[r2SCAN meta-GGA] HfPdBa₂O₆ in Fm3̄m, no. 225: electron effective mass m* = 0.48 m_0
[r2SCAN+rVV10] C₇H₉N₂NaO₆ in P1̄, no. 2: electron effective mass m* = 48.00 m_0
[r2SCAN meta-GGA] HfInSbO₆ in P3̄1c, no. 163: electron effective mass m* = 0.34 m_0
[r2SCAN+rVV10] PtK₂Cl₃F in Amm2, no. 38: electron effective mass m* = 0.91 m_0
[r2SCAN+rVV10] KPuI6 in R-3: electron effective mass m* = 5.70 m_0
[r2SCAN meta-GGA] Li2MgGeO4 in Pmn21: electron effective mass m* = 0.46 m_0
[r2SCAN meta-GGA] SnYbLa₂O₆ in R3̄, no. 148: electron effective mass m* = 0.51 m_0
[r2SCAN+rVV10] Ba2Bi2S5 in C2/m: electron effective mass m* = 0.41 m_0
[r2SCAN meta-GGA] SrZn₂As₂O₈ in P2₁/c, no. 14: electron effective mass m* = 0.44 m_0
[r2SCAN meta-GGA] CaLi₆Cl₈ in Fm3̄m, no. 225: electron effective mass m* = 0.94 m_0
[r2SCAN+rVV10] LiUCl6 in C2: electron effective mass m* = 6.90 m_0
[r2SCAN meta-GGA] Ag2PdF5 in Immm: electron effective mass m* = 5.60 m_0
[r2SCAN meta-GGA] PdSi₃P₄ in I4̄2m, no. 121: electron effective mass m* = 0.45 m_0
[r2SCAN+rVV10] Ce₂Cs₂S₅ in Cmce, no. 64: electron effective mass m* = 21.00 m_0
[r2SCAN+rVV10] Ba₂GeP₂ in P2₁/c, no. 14: electron effective mass m* = 0.57 m_0
[r2SCAN+rVV10] C₂₄H₃₂O₅ in P1, no. 1: electron effective mass m* = 7.80 m_0
[r2SCAN+U+rVV10] MnGeI₄ in C2/m, no. 12: electron effective mass m* = 0.43 m_0
[r2SCAN meta-GGA] Bi₂La₂O₇ in P2₁, no. 4: electron effective mass m* = 1.80 m_0
[r2SCAN+U+rVV10] Mn₂GeI₆ in P3̄1m, no. 162: electron effective mass m* = 1.30 m_0
[r2SCAN+rVV10] HfY₂Rb₂Se₆ in C2/m, no. 12: electron effective mass m* = 0.66 m_0
[r2SCAN+rVV10] C₈H₉NO in P1̄, no. 2: electron effective mass m* = 1.80 m_0
[r2SCAN+rVV10] C₁₀H₁₆N₂S₄ in P1̄, no. 2: electron effective mass m* = 7.50 m_0
[r2SCAN meta-GGA] beta-MgSO₄: electron effective mass m* = 0.52 m_0
[r2SCAN+rVV10] C4H16CoN11O3 in C2/c: electron effective mass m* = 21.00 m_0
[r2SCAN+rVV10] TeOF₂ in P2₁, no. 4: electron effective mass m* = 1.70 m_0
[r2SCAN+rVV10] LiNaCsBr₃ in Cmcm, no. 63: electron effective mass m* = 0.36 m_0
[r2SCAN+rVV10] Ba5CrN5 in C2/m: electron effective mass m* = 1.50 m_0
[r2SCAN+rVV10] K6AgBr5 in C2/m: electron effective mass m* = 1.30 m_0
[r2SCAN+rVV10] MgK₄Br₆ in R3̄c, no. 167: electron effective mass m* = 0.37 m_0
[r2SCAN meta-GGA] CoS in P4/m, no. 83: electron effective mass m* = 9.60 m_0
[r2SCAN+U] FeLi₂Br₄ in Cmmm, no. 65: electron effective mass m* = 15.00 m_0
[r2SCAN meta-GGA] MnLi₃H₇ in Cm, no. 8: electron effective mass m* = 1.80 m_0